Calculated properties

We ran HSE06 ΔSCF on r2SCAN+rVV10 geometries on an O atom (in CHO2; bonded to C, and to Al of the surface; one of 2 alike) of reacted HCOOH (split into CHO2 (on Al) and H (on N)) on bare AlN(10-10) surface (coverage 1.08 per nm²) (remark: not checked against measurements; other products may be lower; less sure, as electrons probably drifted into a level that the hole pulls down) and found that its O 1s core-level shift with respect to C-bound O in gaseous HCOOH is -0.79 eV.
When an O atom (neighbours In at 2.11 Å (which has 6 O), In at 2.20 Å (6 O), In at 2.22 Å (6 O), In at 2.58 Å (4 O); 2.79 Å from the defect) at an O vacancy holding one H (charge +1; as H on metal; the missing O was bonded to 3 In; nearest metals In at 2.0 Å, In at 2.1 Å, In at 2.8 Å, In at 3.3 Å and In at 3.7 Å) in amorphous In-Zn oxide (In:Zn = 2:1) is calculated with HSE06 ΔSCF on r2SCAN geometries (remark: not checked against measurements; a learned potential made the glass; without the cell's charged background, about 0.2 eV higher per unit of positive charge), the O 1s core-level binding energy shift relative to the O average in the defect-free film is 0.02 eV.
When an O atom (bonded to 2 Si at 1.60 Å with an angle of 148°; 3.4 Å from the defect's centre; 6.6 Å into the amorphous SiO2 from the interface) at a Si dangling bond (backed by three O) (charge 0; spin moment 1 μB; 3.3 Å into the amorphous SiO2 from the interface) in a stack of model structure 4 for the SiO2-on-Si(001) system is calculated with HSE06 ΔSCF (remark: atoms' shifts narrowly missed their lab check; one small model of the interface; the mean of any spin-split line), the O 1s XPS peak shift toward higher binding energy from the average position inside the amorphous SiO2 before the defect is introduced is -0.10 eV.
We ran PBEsol ΔSCF on r2SCAN+rVV10 geometries on an O atom (bonded to C, and to 2 W of the surface; one of 2 alike) of intact adsorbed tricarbonyl(2,3-dimethylbutadiene)ruthenium on bare W(110) slab (coverage 0.88 per nm²) (remark: not checked against measurements; at best metastable, as a reacted form is lower) and found that its work-function-corrected O 1s binding-energy shift (φ of the adsorbate-free surface added) relative to C-bound O in the free Ru(dmbd)(CO)3 molecule is -2.63 eV.
When an O atom (neighbours Ga at 1.86 Å (which has 3 O), Zn at 2.08 Å (4 O), In at 2.29 Å (6 O), In at 2.47 Å (6 O); 2.44 Å from the defect) at an O vacancy holding one H (charge +1; as H on metal; the missing O was bonded to 1 In and 3 Ga; nearest metals Ga at 1.6 Å, Ga at 2.3 Å, In at 2.4 Å, Ga at 2.5 Å and Ga at 3.1 Å) in In-Ga-Zn oxide (amorphous, 1:3:2 metal atomic ratio) is calculated with HSE06 ΔSCF on r2SCAN geometries (remark: not checked against measurements; a learned potential made the glass; without the cell's charged background, about 0.2 eV higher per unit of positive charge), the O 1s core-level binding energy shift relative to the O average in the defect-free film is -0.10 eV.
When an O atom (bonded to 2 Si at 1.61 to 1.63 Å with an angle of 166°; 1.6 Å from the defect's centre; 0.4 Å into the amorphous SiO2 from the interface) at a Si dangling bond (backed by two Si and one O) (charge 0; spin moment 1 μB; 0.8 Å into the Si0.75Ge0.25 from the interface) in a stack of SiO2 on Si0.75Ge0.25(001) strained to Si is calculated with PBEsol ΔSCF on HSE06 geometries (remark: atoms' shifts narrowly missed their lab check; one small model of the interface; the alloy is an ordered stand-in; the mean of any spin-split line), the O 1s XPS peak shift toward higher binding energy from the average position inside the amorphous SiO2 before the defect is introduced is -1.05 eV.
When an O atom (bonded to 2 Ga at 1.84 to 1.85 Å and 1 In at 2.37 Å; 1.9 Å from the defect's centre; 3.8 Å into the amorphous InGaZnO4 from the interface) at a Ga vacancy with added H (charge 0; 2.8 Å into the amorphous InGaZnO4 from the interface) in a stack of a-SiO2-coated a-InGaZnO4 is calculated with PBEsol ΔSCF on HSE06 geometries (remark: atoms' shifts narrowly missed their lab check; one small model of the interface; includes a wider rearrangement of the stack), the defect-induced shift in the O 1s binding energy of the same atom is -0.83 eV, the O 1s chemical shift due to initial-state effects, relative to the same atom in the defect-free system is -0.62 eV and the final-state relaxation contribution to the O 1s BE shift vs. the same atom with no defect is -0.21 eV.
We ran r2SCAN ΔSCF on r2SCAN+rVV10 geometries on an O atom (bonded to C, and to Ir of the surface) of intact adsorbed acetic acid on bare Ir(111) slab (coverage 0.98 per nm²) (remark: not checked against measurements) and found that its O 1s XPS chemical shift referenced to O bonded to C in the free AcOH molecule after addition of the adsorbate-free surface's work function is -0.48 eV, its initial-state contribution to the O 1s core-level shift relative to O bonded to C in gas-phase AcOH, with the work function of the adsorbate-free surface added is 2.64 eV and its O 1s final-state shift (screening part only) vs. C-bonded O in AcOH(g), after adding the adsorbate-free surface work function is -3.12 eV.
We ran r2SCAN ΔSCF on an O atom (of a hydroxyl; neighbours Ga at 1.88 Å (which has 4 O), In at 2.17 Å (5 O); H at 0.977 Å; 0.98 Å from the defect) at interstitial H (charge +1; as a hydroxyl; nearest metals Ga at 2.3 Å, Zn at 2.5 Å, In at 2.6 Å, Ga at 2.8 Å and Zn at 3.4 Å) in amorphous InGaZnO4 of low density (5.24 g/cm³) (remark: a learned potential made the glass; includes a lasting rearrangement of the glass; without the cell's charged background, about 0.2 eV higher per unit of positive charge) and found that its O 1s core-level binding energy shift relative to the O average in the defect-free film is 1.96 eV.
We ran PBEsol ΔSCF on r2SCAN geometries on S on the O site in beta-Ga2O3 (charge 0, on the O site with 3 Ga at 1.84 to 1.94 Å, atom: O with 3 Ga at 1.85 to 1.95 Å, 2.8 Å from the defect) (remark: such values missed their lab check) and found that its O 1s BE shift referenced to the same crystallographic site in the pristine host is -0.15 eV and its O 1s core-level binding energy shift relative to the average over O sites in the perfect crystal is -0.37 eV.
When an O atom (bonded to 1 Hf at 2.00 Å and 2 In at 2.18 to 2.29 Å; 0.3 Å into the InAs from the interface) in a stack of HfO2 on In-terminated InAs(001) is calculated with r2SCAN ΔSCF on HSE06 geometries (remark: atoms' shifts narrowly missed their lab check; one small model of the interface; includes this model's interface dipole), the ΔBE(O 1s) vs. the amorphous HfO2 interior mean is -1.19 eV.
When an O atom (in C8H8O2Ru; bonded to C, and to Hf of the surface) of the adsorbed product of the step Ru(chd)(CO)3 → Ru(chd)(CO)2* + CO (chd = 1,3-cyclohexadiene) on hydroxylated monoclinic HfO2(-111), with 2.3 terminal OH and 2.3 bridging OH per nm² (coverage 0.76 per nm²) is calculated with r2SCAN ΔSCF on r2SCAN+rVV10 geometries (remark: not checked against measurements; the product may have lower forms), the core-level O 1s binding-energy shift (relative to O bonded to C in gaseous Ru(chd)(CO)3) is -1.18 eV, the initial-state part of the O 1s shift (relative to O bonded to C in gaseous Ru(chd)(CO)3) is 0.02 eV and the final-state (screening) part of the O 1s shift (relative to O bonded to C in gaseous Ru(chd)(CO)3) is -1.20 eV.